- Li3SrAlTe4 (space group P-43m, #215): GGA-PBE hole conductivity effective mass (directional harmonic mean) 0.829 m_e, isotropic shear modulus μ (Hill approximation) 9.51 GPa, E_VRH 25.82 GPa, elastic tensor component C11 46.08 GPa, elastic tensor component C12 22.31 GPa
- Li2BaTa2O7 (space group I4/mmm, #139), +1.5% uniaxial deformation along [110], cell otherwise fixed: r²SCAN (remark: doubtful) hole conductivity effective mass (directional harmonic mean) 1.452 m_e
- cubic perovskite PbSnO3 (space group Pm-3m): mBJ (remark: doubtful) hole conductivity effective mass (directional harmonic mean) 1.671 m_e
- quartz (SiO2) (space group P3_221, #154), at a pressure of 3 GPa: GGA-PBE (remark: doubtful) hole conductivity effective mass (directional harmonic mean) 3.308 m_e